r2SCAN predicts that BiB2O4F in P3_2, no. 145 has a strongest infrared line wavenumber of 927 cm-1, an intensity of the strongest IR band of 876 km/mol, a total infrared absorption intensity of 7785 km/mol and a max. polar LO freq. of 1164 cm-1.
r2SCAN + spin-orbit coupling gives CaBi3O6 in R-3 (remark: The undoped crystal's own electrons and holes change the coefficient by 10 μV/K or more up to 10²¹ per cm³ at 300 K, up to 10²¹ at 600 K and up to 10²¹ at 900 K, and the second set's often at heavier doping and lower temperature too. Those values hang on the overlap, and on giving electrons and holes the same relaxation time. r2SCAN can close a real gap. HSE06 gives these bands no gap) a thermopower of the undoped material at 300 K assuming DOS-proportional scattering of 11 μV K⁻¹, a thermopower of the undoped material at 600 K assuming DOS-proportional scattering of 19 μV K⁻¹ and a thermopower of the undoped material at 900 K assuming DOS-proportional scattering of 23 μV K⁻¹.
r2SCAN gives ordered ZnSe0.875S0.125 in F-43m, no. 216 a temperature coefficient of the conduction band edge at 300 K (fixed lattice) of -0.16 meV/K, a ZPR_c at fixed lattice constants of -30 meV and a conduction band edge shift at 300 K (fixed lattice) of -66 meV.
r2SCAN predicts that intermetallic YbHg3 in P6_3/mmc, no. 194 has a one-dimensional r.m.s. amplitude of vibration of ytterbium atoms at 0 K of 0.042 Å and a one-dimensional r.m.s. amplitude of vibration of mercury atoms at 0 K of 0.042 Å.